[SevenNet-0 (machine-learned potential)] Zn₂SiO₄ (zinc silicate) (space group Cmmm, no. 65) (remark: without LO-TO splitting): highest Γ-point phonon frequency = 820 1/cm
[TASK] Ba4PoTe3 (space group Pm-3m): calculated energy gap = 3.01 eV